Calculated properties

Task: estimate the PET-OMat-S (machine-learned potential) result for a (11-20)-oriented surface of Zn2SSe [No. 156] (7.9 Å slab).
Answer: surface energy γ 0.28 J/m²

Task: estimate the DFT-LDA result for a (311)-oriented surface of PdAl2 [No. 225] (5.3 Å slab) (remark: doubtful: it includes the strain energy of another functional's geometry).
Answer: surface energy γ 1.78 J/m²

Q: What does GGA-PBEsol give for the (11-20) surface of Fe2Ni2AsP [R-3m] (7.4 Å film)?
A: The surface energy γ is 1.51 J/m².

Task: estimate the GGA-PBEsol result for the (0001) surface of FeCo2 [P-3m1] (6.2 Å film) (remark: doubtful: it includes the strain energy of another functional's geometry).
Answer: surface energy γ 2.82 J/m²

Q: What does SCAN give for a (010)-oriented surface of SrCaH4 [No. 26] (20.8 Å slab) (remark: doubtful: it includes the strain energy of another functional's geometry)?
A: The surface energy γ is 0.72 J/m².

Task: estimate the PET-MAD-S 1.6 (machine-learned potential) result for a (11-20)-oriented surface of lanthanum yttrium oxide [No. 156] (7.6 Å slab).
Answer: surface energy γ 1.15 J/m²

Q: What does GGA-PBE give for a (110)-oriented surface of inverse Heusler Fe2NiSi (3.9 Å slab) (remark: doubtful: it includes the strain energy of another functional's geometry)?
A: The surface energy γ is 2.02 J/m².

Q: What does GGA-PBE give for a (11-20)-oriented surface of Zr2Rh2BiSb [No. 160] (4.5 Å slab)?
A: The surface energy γ is 1.33 J/m².

Q: What does PET-OMAD-S (machine-learned potential) give for the (010) surface of TaNbSb2 [Imm2] (5.6 Å film)?
A: The surface energy γ is 1.76 J/m².

Q: What does GGA-PBE give for a (11-20)-oriented surface of w-boron nitride (5.1 Å slab) (remark: doubtful: it includes the strain energy of another functional's geometry)?
A: The surface energy γ is 2.13 J/m².

Task: estimate the revPBE result for a (11-20)-oriented surface of MnVN2 [No. 166] (7.2 Å slab) (remark: doubtful: it includes the strain energy of another functional's geometry).
Answer: surface energy γ 1.36 J/m²

Task: estimate the GGA-PBE result for a (11-20)-oriented surface of delafossite AgRhO2 [No. 166] (7.8 Å slab).
Answer: surface energy γ 1.21 J/m²

Q: What does GGA-PBE give for the (110) surface of Fe2CoPd [P4/mmm] (3.9 Å film)?
A: The surface energy γ is 1.92 J/m².

Q: What does GGA-PBEsol give for the (110) surface of LaSb2 [Cmce] (8.9 Å film)?
A: The surface energy γ is 0.94 J/m².

In the lab, Ni (Fm-3m) shows a mean surface energy of 2.28 J/m² (crystal-vapor).
Q: What does GGA-PBE give for a (0001)-oriented surface of hcp nickel (11.9 Å slab) (remark: doubtful: it includes the strain energy of another functional's geometry)?
A: The surface energy γ is 1.79 J/m².

Measurements on TaC (phase not stated) find a mean surface energy of 1.29 J/m² (1373 K).
Task: estimate the r²SCAN+SOC result for a (11-20)-oriented surface of WC-type tantalum carbide (6.0 Å slab) (remark: doubtful: it includes the strain energy of another functional's geometry).
Answer: surface energy γ 2.73 J/m²

Q: What does DFT-LDA give for a (010)-oriented surface of SnHfS3 [No. 62] (3.7 Å slab)?
A: The surface energy γ is 0.52 J/m².

Task: estimate the r²SCAN result for the (110) surface of Li2PtSb [F-43m] (9.0 Å film).
Answer: surface energy γ 0.68 J/m²

Task: estimate the PET-OMat-S (machine-learned potential) result for a (100)-oriented surface of Ag2CuSb [No. 31] (9.2 Å slab).
Answer: surface energy γ 0.50 J/m²

Task: estimate the GGA-PBEsol result for a (110)-oriented surface of Mg2AuCd [No. 225] (7.1 Å slab).
Answer: surface energy γ 0.78 J/m²

Task: estimate the MACE-MPA-0 (machine-learned potential) result for a (010)-oriented surface of ScTiN2 [No. 59] (4.4 Å slab).
Answer: surface energy γ 1.38 J/m²

Task: estimate the GGA-PBE result for a (100)-oriented surface of CoNiSi2 [No. 4] (13.2 Å slab).
Answer: surface energy γ 1.81 J/m²

Q: What does PET-OMAD-S (machine-learned potential) give for a (10-11)-oriented surface of As3P [No. 166] (21.7 Å slab)?
A: The surface energy γ is 0.32 J/m².

Task: estimate the GGA-PBE result for a (100)-oriented surface of TiMoCo2Si2 [No. 31] (5.4 Å slab).
Answer: surface energy γ 2.85 J/m²

Q: What does PET-OMat-S (machine-learned potential) give for the (001) surface of RuNiGe2 [P21/m] (6.3 Å film)?
A: The surface energy γ is 1.41 J/m².

Q: What does GGA-PBE give for a (001)-oriented surface of Mo2CoS4 [No. 12] (5.4 Å slab)?
A: The surface energy γ is 1.59 J/m².

Task: estimate the GGA-PBE result for a (001)-oriented surface of fcc ruthenium (15.2 Å slab).
Answer: surface energy γ 2.96 J/m²

Q: What does r²SCAN give for a (11-20)-oriented surface of TaSiC2 [No. 160] (8.0 Å slab) (remark: doubtful: it includes the strain energy of another functional's geometry)?
A: The surface energy γ is 1.99 J/m².

Experimentally, SiO2 (quartz, P3121) has a mean surface energy of 0.78 J/m² (powder).
Task: estimate the rSCAN result for a (0001)-oriented surface of quartz (silica) [No. 154] (5.5 Å slab) (remark: doubtful: it includes the strain energy of another functional's geometry).
Answer: surface energy γ 2.55 J/m²

Task: estimate the GGA-PBEsol result for a (110)-oriented surface of Heusler FeCo2Ge [No. 225] (8.0 Å slab).
Answer: surface energy γ 1.90 J/m²

Q: What does revPBE+D3(BJ) give for a (110)-oriented surface of zinc-blende indium nitride (5.3 Å slab) (remark: doubtful: it includes the strain energy of another functional's geometry)?
A: The surface energy γ is 1.73 J/m².

Task: estimate the GGA-PBEsol result for a (10-10)-oriented surface of PdNiSi [No. 189] (15.8 Å slab).
Answer: surface energy γ 2.06 J/m²